DFT results

Calculations on Co2Pt2PdNi (space group P4mm) with DFT-LDA yield a volume per atom of 12 Å³ per atom.
With DFT (PBEsol), we obtain for Ti2AlRuN4 (space group P-6m2) a volume per atom of 9 Å³ per atom.
With WC, we obtain for Li2SrSnSe4 (space group I-42m) a volume per atom of 25 Å³ per atom.
Calculations on Cs2InBiBr6 (space group Fm-3m) ((001) plane strained biaxially by -2%) with r2SCAN meta-GGA yield a volume per atom of 40 Å³ per atom.
Calculations on La3Au3Bi2AsH3 (space group R3) with DFT (PBEsol) yield a volume per atom of 20 Å³ per atom.
Calculations on YAgCuPb (space group F-43m) with DFT-LDA yield a volume per atom of 19 Å³ per atom.
Calculations on Cd5Hg3Se6Te2 (space group R3m) (+1.5% uniaxial strain along [1-100]) with DFT (PBEsol) yield a volume per atom of 30 Å³ per atom.
With DFT (PBEsol), we obtain for SrIrGe3 (space group I4mm) (ε_[110] = -0.75%, uniaxial) a volume per atom of 20 Å³ per atom.